Within SOGGA, PdAgCuO4 in Imma (+1% biaxial strain in the (001) plane) is found to have a mean density of states in a window of roughly ±0.4 eV centred on E_F of 0.497 states/eV per atom.

Within HSE06, ordered InP₀.₅As₀.₅ in P3m1 is found to have a mean density of states in a window of roughly ±0.4 eV centred on E_F of 0.263 states/eV per atom.

Within r2SCAN, CdCu₂O₃ in Pmmn (with the lattice vectors of SrCu₂O₃) is found to have a mean density of states in a window of roughly ±0.4 eV centred on E_F of 0.344 states/eV per atom.

Cu2HgSiSeTe3 in Cm (Cm order with 67% unlike pairs) was studied in WC, where its mean density of states in a window of roughly ±0.4 eV centred on E_F equals 0.152 states/eV per atom.

C10H6As4O4 in Fmmm (-1.2% biaxial strain in the (001) plane) was studied in rVV10, where its mean density of states in a window of roughly ±0.4 eV centred on E_F equals 0.070 states/eV per atom, its energy difference ΔE with respect to the unstrained lattice equals 0.161 meV per atom and its half-trace of the in-plane stress tensor (compression negative) equals -0.153 GPa.

CdPtSi in Pnma (with the lattice vectors of MgPtSi) was studied in r2SCAN, where its mean density of states in a window of roughly ±0.4 eV centred on E_F equals 0.295 states/eV per atom.

In₂B₄PSb₅ in P3m1 (-0.75% isotropic strain within the (0001) plane) was studied in PBEsol, where its mean density of states in a window of roughly ±0.4 eV centred on E_F equals 0.332 states/eV per atom.

Ba7ScBi2O2 in I4/mmm (on the lattice of Ba7GaBi2O2) was studied in PBEsol, where its mean density of states in a window of roughly ±0.4 eV centred on E_F equals 0.899 states/eV per atom.

W3GaC2 in P63/mmc (at 8 GPa) was studied in OFR2, where its mean density of states in a window of roughly ±0.4 eV centred on E_F equals 0.600 states/eV per atom.

FeIr₂Zn in P4/mmm (+3% isotropic strain within the (001) plane) was studied in TPSS, where its mean density of states in a window of roughly ±0.4 eV centred on E_F equals 0.780 states/eV per atom and its maximum local spin moment equals 2.601 Bohr magnetons.

SrCa₂Cu₉ in R3̄m (-1% isotropic strain within the (0001) plane) was studied in r2SCAN, where its mean density of states in a window of roughly ±0.4 eV centred on E_F equals 0.425 states/eV per atom, its energy difference ΔE with respect to the unstrained lattice equals 1.617 meV per atom and its half-trace of the in-plane stress tensor (compression negative) equals -1.191 GPa.

HfZr₅C₆ in C2/m (+2.25% isotropic strain within the (100) plane) was studied in r2SCAN, where its mean density of states in a window of roughly ±0.4 eV centred on E_F equals 0.141 states/eV per atom, its energy difference ΔE with respect to the unstrained lattice equals 20.21 meV per atom and its half-trace of the in-plane stress tensor (compression negative) equals 10.77 GPa.

Within PBEsol, EuS₂ in P2₁/c is found to have a mean density of states in a window of roughly ±0.4 eV centred on E_F of 2.010 states/eV per atom, a degree of spin polarisation around E_F of 91.66 % and a maximum local spin moment of 6.350 Bohr magnetons.

Si₃GeSn₂ in P3m1 (-1% isotropic strain within the (0001) plane) was studied in r2SCAN, where its mean density of states in a window of roughly ±0.4 eV centred on E_F equals 0.153 states/eV per atom, its energy difference ΔE with respect to the unstrained lattice equals 2.464 meV per atom and its half-trace of the in-plane stress tensor (compression negative) equals -1.566 GPa.

Within PBEsol, Fe3Au8 in C2/m (spins alternating (010) planes) is found to have a mean density of states in a window of roughly ±0.4 eV centred on E_F of 0.886 states/eV per atom, a maximum local spin moment of 3.179 Bohr magnetons and a total energy with respect to the ferromagnetically initialised solution of 95.86 meV per Fe atom.

Mg₂CoCu₃O₆ in Pm (parallel spin alignment) was studied in LDA, where its mean density of states in a window of roughly ±0.4 eV centred on E_F equals 0.505 states/eV per atom, its degree of spin polarisation around E_F equals -3.98 % and its maximum local spin moment equals 0.171 Bohr magnetons.